Simulation summary

Cr3CoB3 (Cmcm) by r2SCAN meta-GGA → bulk modulus B 221 GPa
Al3CuPd2Zr3 (P-62m, No. 189) by r2SCAN meta-GGA → bulk modulus B 141 GPa
PdNi3Y2As4 (P-4m2, No. 115) by r2SCAN meta-GGA → bulk modulus B 131 GPa
CaPd2Au4 (I4/mmm) by r2SCAN meta-GGA → bulk modulus B 125 GPa
Ba3Al2SnSi (Imm2) by r2SCAN meta-GGA → bulk modulus B 35 GPa
Ga4FeLa (Pmma, No. 51) by r2SCAN meta-GGA → bulk modulus B 76 GPa
Sc2Se3 (Fddd, No. 70) by r2SCAN meta-GGA → bulk modulus B 52 GPa
Al7Au3Tb (R-3c, No. 167) by r2SCAN meta-GGA → bulk modulus B 114 GPa
Fr2YbBr4 (I4/mmm) by r²SCAN+rVV10 → bulk modulus B 19 GPa
Tl6SCl4 (P4/mnc, No. 128) by r²SCAN+rVV10 → bulk modulus B 23 GPa
CeRu4P12 (Im-3) by r2SCAN meta-GGA → bulk modulus B 174 GPa
C11H11N5O4 (P-1, No. 2) by r²SCAN+rVV10 → bulk modulus B 16 GPa
Sn3ScCa4 (I4/mcm, No. 140) by r2SCAN meta-GGA → bulk modulus B 41 GPa
Ru4TaHf3 (P4/mmm, No. 123) by r2SCAN meta-GGA → bulk modulus B 222 GPa
In2Cu2PtPdZr2 (P-4m2, No. 115) by r2SCAN meta-GGA → bulk modulus B 147 GPa
ordered Ba0.5Ca0.5ScF5 (I4/mmm, No. 139) by r2SCAN meta-GGA → bulk modulus B 107 GPa
Al3Fe8Nb (P3m1, No. 156) by r2SCAN meta-GGA → bulk modulus B 137 GPa
NiGeIrO6 (P-31c, No. 163) by r²SCAN+U → bulk modulus B 161 GPa
AlLiP2S6 (C2/c, No. 15) by r²SCAN+rVV10 → bulk modulus B 26 GPa
ZnBeGe2As4 (I-42m, No. 121) by r2SCAN meta-GGA → bulk modulus B 74 GPa
IrCo3Sc4 (Pmmm, No. 47) by r2SCAN meta-GGA → bulk modulus B 116 GPa
Sc2Mn2C3 (C2/m) by r2SCAN meta-GGA → bulk modulus B 153 GPa
AgBa8O2 (C2/c, No. 15) by r²SCAN+rVV10 → bulk modulus B 10 GPa
La2MoO4(SeO3)2 (P-1) by r2SCAN meta-GGA → bulk modulus B 64 GPa